Calculated properties

[PBEsol on HSE06 geometries] BN in F-43m, S incorporated on the N sublattice adjacent to the N vacancy, charge +1, spin 1/2, about Cs symmetry, nucleus: S with 4 B at 1.79 to 1.87 Å, part of the defect, 2.95 Å from the atom with the most spin (remark: a lower, rearranged state exists): ³³S nuclear quadrupole coupling constant = -4.15 MHz, atomic spin population (Voronoi partitioning) = 0.019 electrons
[DD-PBE0 on HSE06 geometries] low quartz (SiO2), Ge incorporated on the Si sublattice adjacent to S incorporated on the O sublattice, charge -1, spin 1/2, about C1 symmetry, nucleus: S with 1 Si at 2.03 Å and 1 Ge at 2.39 Å, part of the defect, 2.39 Å from the atom with the most spin (remark: a lower, rearranged state exists): ³³S nuclear quadrupole coupling constant = 20.4 MHz, atomic spin population (Voronoi partitioning) = 0.307 electrons
[PBEsol on HSE06 geometries] GaN, Mn incorporated on the Ga sublattice adjacent to S incorporated on the N sublattice, charge 0, spin 5/2, about Cs symmetry, nucleus: S with 3 Ga at 2.23 to 2.25 Å and 1 Mn at 2.33 Å, part of the defect, 2.33 Å from the atom with the most spin: ³³S nuclear quadrupole coupling constant = 6.70 MHz, atomic spin population (Voronoi partitioning) = 0.101 electrons